Computed values

| Crystal | Theory | Remark | W_sep (work of separation) [J/m²] |
|---|---|---|---|
| fcc Rh grain boundary (Σ11, asymmetric tilt, planes (441)/(-2-25), rotation axis [1-10]) | r²SCAN | not checked against measurements; a lower structure may exist; the work of separation may be too high; may not be converged; may depend on the cell's size | 4.11 |
| WC(10-12) twin GB (WC prototype) | GGA-PBEsol | not checked against measurements | 7.34 |